First-principles data

Lu2TlF7 (Cmmm) by PBEsol -> electron effective mass m* 0.93 m_e
AuAgCs2Br2Cl4 (Fmmm) by r2SCAN -> electron effective mass m* 0.30 m_e
AlRbS2 (Ama2) by N12 -> electron effective mass m* 0.39 m_e
Sc2SiGeO7 (Imma) by WC (remark: doubtful) -> electron effective mass m* 2.81 m_e